formula  space group  system  functional  remark  enthalpy of formation [eV per atom]  observed
MgZn₂O₃  P3m1  P3m1 chemical order, 33% hetero-pairs  PBE  -  -1.85  -
MnSnTi2O6  R3  -  PBEsol  -  -2.36  -
Mg2GeSiO6  R3  -  PBE+D3(BJ)  doubtful: it includes the strain energy of another functional's geometry  -2.50  -
RuCoNiSi₆  Imm2  -  LDA  -  -0.50  -
PbCdSTe  Pmm2  -  PET-OMAD-S (machine-learned potential)  -  -0.35  -
Co₄HfAl₃  Im3̄m  -  LDA  doubtful  -0.59  -
TiPtS₂Se₂  P2/m  -  PET-OMat-S (machine-learned potential)  doubtful: it includes the strain energy of another functional's geometry  -0.71  -
InGaAl4N6  Cm  -  PBEsol  -  -1.08  -
In₄AlP₂Sb₃  R3m  -  r²SCAN  -  -0.25  -
RuCo2  P-3m1  -  PBE  not the ground state; doubtful: it includes the strain energy of another functional's geometry  0.22  -
CaZnAsI  Pmm2  -  WC  -  -0.76  -
KFe₂As₂  I4/mmm  -  MACE-MPA-0 (machine-learned potential)  -  -0.28  -
Ta2Nb2VN5  Imm2  -  LDA  doubtful: it includes the strain energy of another functional's geometry  -1.60  -
Hf4Zr2CN5  Cm  -  r²SCAN  -  -1.89  -
Pt₄Ni₄Ge₃Si₅  Pm  -  PBEsol  -  -0.58  -
Lu₂FeCo₃  P6₃/mmc  -  PBE  -  -0.26  -
AuSbTe2  R3m  -  r²SCAN  doubtful: it includes the strain energy of another functional's geometry  -0.03  -
AuCu₂Br₃  P3m1  -  PBEsol  -  -0.18  -
ordered SnSe₀.₂₅Te₀.₇₅  P4/mmm  -  r²SCAN  -  -0.28  -
AlBiFe₂O₆  R3  -  r²SCAN  doubtful: it includes the strain energy of another functional's geometry  -1.92  -
Hf₂TiSe₆  P3̄m1  -  LDA  doubtful: it includes the strain energy of another functional's geometry  -1.25  -
Ir₄Ga₃Si  Im3̄m  -  PBE  -  -0.34  -
CoPtGeSi  Pm  -  r²SCAN  doubtful: it includes the strain energy of another functional's geometry  -0.41  -
In3V3N8  Pm  -  PET-OMAD-S (machine-learned potential)  -  -0.33  -
Ge₃HfO₈  C2/m  -  PBEsol  doubtful: it includes the strain energy of another functional's geometry  -2.14  -
Y₃Sc₂InP₆  P3m1  -  WC  doubtful: it includes the strain energy of another functional's geometry  -1.34  -
CuAu-I Ga₀.₅Al₀.₅As  -  -  SevenNet-l3i5 (machine-learned potential)  -  -0.43  -
FeHf₂O₅  Cmcm  -  PBE+U  -  -3.38  -
ordered Hg₀.₅Zn₀.₅S  P6₃mc  -  r²SCAN  -  -0.58  -
Hf₅CN₄  R3̄m  -  RPBE  -  -1.60  -
wurtzite CdTe  P63mc  started as wurtzite  PBEsol  -  -0.38  CdTe (F-43m): formation enthalpy = -24 kcal/mol (300 K)
ZrTi₂SnS₈  C2/m  -  r2SCAN+rVV10  doubtful: it includes the strain energy of another functional's geometry  -1.33  -